An O atom (bonded to 3 In and 1 Ga; to 2 In and 1 Ga without the defect; 2.65 Å from the defect) at interstitial H (charge -1; as H on metal; nearest metals Ga at 1.6 Å, In at 2.7 Å, Ga at 2.7 Å, Ga at 2.9 Å and Zn at 2.9 Å) in reduced-density amorphous InGaZnO4 (ρ = 5.24 g cm⁻³) was studied in DFT-r2SCAN (remark: such values missed their lab check; a learned potential made the glass; usually not the lowest form at this charge), where its quadrupole coupling C_Q of ¹⁷O equals 2.72 MHz and its field-gradient asymmetry η equals 0.88. Within LAK on r²SCAN geometries, an O atom (bonded to 2 In and 1 Ga at 1.84 to 2.20 Å) in amorphous In-Ga-Zn-O (In:Ga:Zn = 1:3:6) (no defects, quench #3) (remark: such values missed their lab check; a learned potential made the glass) is found to have a quadrupole coupling C_Q of ¹⁷O of 5.02 MHz.